Computed values

Task: estimate the hybrid DFT (HSE06) result for Ti on Hf's site next to Zr on Hf's site in monoclinic HfO2 [P21/c] (charge -1, spin 1/2, about C1 symmetry, nucleus: Hf with 7 O at 2.04 to 2.29 Å, 3.22 Å from the atom with the most spin) (remark: hardly checked against measurements for such a metal; the isotropic part lacks core polarization).
Answer: ¹⁷⁷Hf Fermi contact hyperfine interaction 3.76 MHz and dipolar ¹⁷⁷Hf hyperfine coupling constant T (A∥ = a_iso + 2T) 0.18 MHz

Q: What does rev-vdW-DF2 give for the band of the antisymmetric Rh-N stretch of NH bonded to N and two Rh (one mode per cell) at the reacting site after the step N2H4 → NHNH2* + H* (N2H4 dissociates at a bond to H) on clean Rh(111) (1.0 nm² supercell) (remark: the product may have lower forms)?
A: The average length of the stretching bonds is 2.071 Å.

Q: What does binary-encounter-Bethe (BEB) theory on Hartree-Fock orbitals with an ωB97M-V threshold give for gaseous LaCl2(OSiMe3) (name: dichloro(trimethylsiloxo)lanthanum) (remark: not checked against measurements)?
A: The total EI cross section (100 eV) is 23.5 Å², the total EI cross section (200 eV) is 18.4 Å², the total EI cross section (500 eV) is 10.7 Å² and the total EI cross section (1000 eV) is 6.44 Å².

Task: estimate the binary-encounter-Bethe (BEB) theory on G0W0 levels//ωB97X-D3(BJ) result for gaseous dmp (name: 3-dimethylaminopropyl radical) (remark: not checked against measurements).
Answer: total EI cross section (10 eV) 0.388 Å², total EI cross section (12 eV) 0.895 Å², total EI cross section (15 eV) 2.41 Å², total EI cross section (20 eV) 6.15 Å², total EI cross section (30 eV) 11.8 Å² and total EI cross section (50 eV) 16.4 Å²

Task: estimate the PBEsol on HSE06 geometries result for Y on Ge's site in alpha-quartz GeO2 [P3121] (charge +1, spin 1, about C1 symmetry, nucleus: Ge with 4 O at 1.72 to 1.81 Å, 4.04 Å from the atom with the most spin) (remark: a lower, rearranged state exists; the ground state is unsure).
Answer: germanium-73 quadrupole coupling constant (QCC) -22.3 MHz and ∫(ρ↑ − ρ↓) dV over the atom's Voronoi cell -0.007 electrons

Q: What does DFT-LDA give for Mg-Ti co-doped wurtzite AlN with 16.7% Mg and 16.7% Ti on the cation sites ((0001) film, 0% biaxial strain, Al32Mg8Ti8N48 SQS cell, homogeneous polarization switching via the h-BN-like structure) (remark: not checked against measurements)?
A: The ferroelectric switching energy barrier is 214.0 meV per formula unit, the ΔE(reversed − initial), same dopant site occupancy is -1.8 meV per formula unit and the Ps along c (ΔP/2) is 124.7 μC/cm².

Q: What does hybrid DFT (HSE06) give for Fe on Ga's site next to Zn on Ga's site in beta-Ga2O3 [C2/m] (charge -1, spin 5/2, on the Ga site with 4 O at a mean 1.84 Å and the Ga site with 6 O at a mean 2.00 Å, about C1 symmetry, nucleus: Zn with 4 O at 1.92 to 1.96 Å, part of the defect, 3.27 Å from the atom with the most spin) (remark: the isotropic part lacks core polarization)?
A: The smallest-magnitude principal value of the ⁶⁷Zn hyperfine tensor is 0.58 MHz, the intermediate-magnitude principal value of the ⁶⁷Zn hyperfine tensor is 0.73 MHz and the largest-magnitude principal value of the ⁶⁷Zn hyperfine tensor is 1.41 MHz.

Q: What does HSE06 at r2SCAN's lattice give for interstitial hydrogen complexed with a vacant indium site in CuAu-type GaInAs2 (In/Ga ordered on alternating (001) planes (real alloy mostly random), charge state -1, Cs symmetry)?
A: The H–As bond length at the defect (64-site supercell, single k-point) is 1.518 Å.

Task: estimate the CCSD(T)//ωB97X-D3(BJ) result for the ligand redistribution AlF3(g) + SnCl4(g) → AlClF2(g) + SnCl3F(g) (remark: not checked against measurements).
Answer: H(products) − H(reactants) at 298 K 57.6 kJ/mol

Task: estimate the PBEsol on rescaled r2SCAN geometries result for a pair of substitutional copper (replacing molybdenum) and interstitial hydrogen atoms in molybdenum [#229] (108-atom host supercell) (remark: not checked against measurements).
Answer: binding energy of the lowest-energy configuration found (positive = attractive) 0.415 eV

Task: estimate the r2SCAN+rVV10 result for the reaction O-SiH2Cl* + H2O → O-SiH2(OH)* + HCl (co-reactant's ligand exchange; following O-H* + SiH2Cl2 → O-SiH2Cl* + HCl; the grafted Si is bonded to one O of the surface) on amorphous InGaZnO4 surface bearing 6.9 OH groups per nm² (surface cell area 1.16 nm²) (remark: this method missed its lab check on barriers; one patch of a glass that a learned potential made; other bonds change too; the saddle covers only part of the step).
Answer: activation barrier relative to the adsorbed state 1.12 eV, ETS − E(separated reactants) 0.35 eV and barrier for the back reaction out of an intermediate 1.13 eV

Task: estimate the transition-state theory on RPBE//r2SCAN+rVV10 result for the reaction WCl5 → WCl4* + Cl* (dissociative adsorption) on clean W(110) (surface cell area 1.13 nm²) (remark: r2SCAN+rVV10 missed its lab check on barriers; a barrierless path may exist; a lower path may exist).
Answer: log10 of the surface reaction rate constant in s⁻¹, starting from the adsorbed state, at 100 °C 7.3, log10 of the surface reaction rate constant in s⁻¹, starting from the adsorbed state, at 200 °C 8.4, log10 of the surface reaction rate constant in s⁻¹, starting from the adsorbed state, at 300 °C 9.1 and log10 of the surface reaction rate constant in s⁻¹, starting from the adsorbed state, at 400 °C 9.6